DFT results

formula  symmetry  method  remark  formation energy [eV per atom]
tetragonal CuSrSeF  #129  SOGGA  doubtful: it includes the strain energy of another functional's geometry  -2.02